* Hf3SSe5 in R3, sheet, 1 layer: rSCAN electron affinity 4.99 eV
* Au2 Br5 I1 Rb2 in P1: MS2 electron effective mass 0.15 electron masses
* Br1 In1 in Cmcm, cadmium at the indium position, 1 in 12: PBE net spin moment of the cell 0.981 μB, largest spin moment on one atom 0.220 μB
* ε-In2S3, (0001) surface plane, 11.7 Å film: HSE06@PBE theoretical smallest direct gap 1.704 eV; vs measured: bulk In2S3 (β, tetragonal, spinel type, I41/amd): smallest direct gap 2.03 eV